Computed values

With r2SCAN+rVV10, we obtain for K₂Ni₂Se₅ (No. 15) a nearest-neighbour Ni–Se distance of 2.30 angstrom and a nearest-neighbour K–Se distance of 3.24 angstrom.

Calculations on Sr₅Nb₄O₁₅ (No. 165) with r2SCAN meta-GGA yield a nearest-neighbour Nb–O distance of 1.85 angstrom and a nearest-neighbour Sr–O distance of 2.54 angstrom.